amorphous Al₂O₃ bearing 7.2 OH groups per square nanometer, Al atom (in C2H6Al; bonded to 2 C, and to 2 O of the surface) of the adsorbed product of the step O-H* + AlMe3 → O-AlMe2* + CH4, adsorbed at a surface density of 0.90 × 10¹⁴ per cm² / HSE06 ΔSCF on r2SCAN+rVV10 geometries (remark: its lab check passed, but had no case like this; one small patch, and a learned potential made the glass; the surface is metastable, as it has a lower form; its calibration, in a metal, may not carry over; the product may have lower forms) / binding energy Eb of the aluminum 2p3/2 level with respect to the vacuum level of the surface without adsorbates (calibrated to one measured line) 78.55 eV